{"compound": "C9H11Cl3N6Pt", "space_group": "P21/m, No. 11", "method": "r2SCAN+rVV10", "theoretical least direct gap [eV]": 2.69, "theoretical band gap with spin-orbit coupling [eV]": 2.73}
{"compound": "BaSrCdBiAs", "space_group": "Cmc21, No. 36", "method": "HSE06 hybrid DFT", "theoretical least direct gap [eV]": 0.59, "theoretical band gap with spin-orbit coupling [eV]": 0.32, "theoretical least direct gap with spin-orbit coupling [eV]": 0.34}
{"compound": "C12H12NaO12Sm", "space_group": "C2221, No. 20", "method": "HSE06 hybrid DFT", "remark": "4f levels left out", "theoretical least direct gap [eV]": 3.78}
{"compound": "FeThF6", "space_group": "I4/mmm", "method": "HSE06 hybrid DFT", "theoretical least direct gap [eV]": 4.04, "theoretical band gap with spin-orbit coupling [eV]": 3.84}
{"compound": "Fr2PoBr4Cl2", "space_group": "I4/mmm", "method": "HSE06 hybrid DFT", "theoretical least direct gap [eV]": 3.68, "theoretical band gap with spin-orbit coupling [eV]": 2.44, "theoretical least direct gap with spin-orbit coupling [eV]": 2.79}
{"compound": "KLiCdS2", "space_group": "P3m1", "method": "HSE06 hybrid DFT", "theoretical least direct gap [eV]": 2.70, "theoretical band gap with spin-orbit coupling [eV]": 2.68}
{"compound": "BaIrO5", "space_group": "P-1, No. 2", "method": "HSE06 hybrid DFT", "theoretical least direct gap [eV]": 1.53}
{"compound": "hafnium dioxide", "space_group": "Pbca, No. 61", "method": "GW (G₀W₀@r2SCAN)", "theoretical least direct gap [eV]": 6.15, "quasiparticle weight at valence top": 0.78, "quasiparticle weight at conduction bottom": 0.83, "theoretical band gap with spin-orbit coupling [eV]": 6.14, "theoretical least direct gap with spin-orbit coupling [eV]": 6.14, "experimental value": "HfO2 (phase not stated): smallest direct gap = 5.9 eV, band gap = 5.6 eV"}
{"compound": "KZnInCl4", "space_group": "P21/m, No. 11", "method": "HSE06 hybrid DFT", "theoretical least direct gap [eV]": 4.72, "theoretical band gap with spin-orbit coupling [eV]": 4.40}
{"compound": "FrCuFeF6", "space_group": "P1", "method": "HSE06 hybrid DFT", "theoretical least direct gap [eV]": 3.86, "theoretical band gap with spin-orbit coupling [eV]": 3.85}
{"compound": "K2IrAgH6", "space_group": "P-3m1, No. 164", "method": "r2SCAN meta-GGA", "theoretical least direct gap [eV]": 3.07, "theoretical band gap with spin-orbit coupling [eV]": 2.93}
{"compound": "ZnSc2F8", "space_group": "C2/m, No. 12", "method": "HSE06 hybrid DFT", "theoretical least direct gap [eV]": 8.49, "theoretical band gap with spin-orbit coupling [eV]": 8.32}